Calculated properties

GGA-PBE run on IrNi3Sn4 (space group R3m) finished: E_f = -0.11 eV atom⁻¹
SevenNet-l3i5 (machine-learned potential) run on VTaC2 (space group P-6m2) finished: E_f = -0.30 eV atom⁻¹
GGA-PBEsol run on K4BeP2 (space group R-3m) finished: E_f = -0.36 eV atom⁻¹
PBE+D3(BJ) run on TaZrSe4 (space group P2/m) finished: E_f = -1.06 eV atom⁻¹
GGA-PBEsol run on ordered Cd0.25Mg0.75S0.5Te0.5 (space group Cmm2) finished: E_f = -0.92 eV atom⁻¹
DFT-LDA run on Ni3Cu3Sn2 (space group Pm) finished: E_f = -0.13 eV atom⁻¹
r²SCAN run on Ag2AuSn (space group P3m1) finished: E_f = 0.11 eV atom⁻¹
SCAN run on Sn2Pb3CGe4 (space group Imm2) (remark: doubtful: it includes the strain energy of another functional's geometry) finished: E_f = 0.45 eV atom⁻¹
GGA-PBEsol run on GeZrTi2O8 (space group I-4m2) finished: E_f = -2.62 eV atom⁻¹
GGA-PBE run on PbSnO3 (space group R32) finished: E_f = -1.30 eV atom⁻¹
rev-vdW-DF2 run on GeSi6C7 (space group R3m) finished: E_f = 0.63 eV atom⁻¹
PBE+U run on Pb2Ni3F10 (space group C2/m) finished: E_f = -2.45 eV atom⁻¹
GGA-PBEsol run on LaFeAl2O6 (space group Fm-3m) (remark: not the ground state) finished: E_f = -2.48 eV atom⁻¹
PBE+U run on Rb2Li3FeO4 (space group Ibam) finished: E_f = -1.88 eV atom⁻¹
GGA-PBE run on M-type LuTaO4 (space group C2/c) (remark: doubtful: it includes the strain energy of another functional's geometry) finished: E_f = -3.18 eV atom⁻¹
MACE-MPA-0+D3(BJ) (machine-learned potential) run on GeSiO4 (space group P21) finished: E_f = -2.37 eV atom⁻¹
GGA-PBE run on SrZrNi10 (space group P6/mmm) finished: E_f = -0.13 eV atom⁻¹
revPBE run on HfZr2O6 (space group I4/mmm) (remark: doubtful: it includes the strain energy of another functional's geometry) finished: E_f = -3.18 eV atom⁻¹
PET-OMat-S (machine-learned potential) run on SnCdSeTe (space group P4mm) finished: E_f = -0.37 eV atom⁻¹
MACE-MPA-0 (machine-learned potential) run on ordered YSc0.5Al0.5N2 (space group R3m) finished: E_f = -1.52 eV atom⁻¹
GGA-PBE run on NbMoRu3Co3 (space group Pm) finished: E_f = -0.10 eV atom⁻¹
r²SCAN run on Au3Ag2Cu2Al2 (space group P3m1) (remark: doubtful: it includes the strain energy of another functional's geometry) finished: E_f = -0.13 eV atom⁻¹
PET-OMat-S (machine-learned potential) run on PtNiGe2 (space group Pmn2_1) finished: E_f = -0.36 eV atom⁻¹
GGA-PBEsol run on GaAl2P2As (space group P3m1) finished: E_f = -0.46 eV atom⁻¹
GGA-PBE run on ordered Ba0.5Sr0.5Sn3 (space group Fm-3m) finished: E_f = -0.37 eV atom⁻¹
DFT-LDA run on RuCo2 (space group C2/m) (remark: doubtful: it includes the strain energy of another functional's geometry) finished: E_f = 0.20 eV atom⁻¹
GGA-PBEsol run on AgReS4 (space group I4_1/amd) (remark: doubtful: it includes the strain energy of another functional's geometry) finished: E_f = 0.02 eV atom⁻¹
SevenNet-0 (machine-learned potential) run on Ru2NiCu2 (space group Immm) (remark: doubtful: it relaxed to a cell whose proportions differ from the given one's by over 8%) finished: E_f = 0.16 eV atom⁻¹
PET-OMAD-S (machine-learned potential) run on Zn6SSe5 (space group Cm) finished: E_f = -0.69 eV atom⁻¹
DFT-LDA run on Sn2O3 (space group Cmcm) finished: E_f = -1.66 eV atom⁻¹
r2SCAN+D4 run on ordered Mg0.5Zn0.5O (space group P3m1) (remark: doubtful: it includes the strain energy of another functional's geometry) finished: E_f = -2.33 eV atom⁻¹
r²SCAN run on Be5ZnO6 (space group Cm) (remark: doubtful: it includes the strain energy of another functional's geometry) finished: E_f = -2.67 eV atom⁻¹